Computed values

Formula	Symmetry	System	Functional	Remark	Adsorption energy of atomic oxygen at the GGA-RPBE level [eV]	RPBE adsorption energy of CO [eV]	O adsorption energy minus CO adsorption energy (RPBE) [eV]
Mn4Pt5 intermetallic	I4/mmm	(110) facet	RPBE	relaxed again to a volume 13% larger than its try's	0.74	-0.59	1.34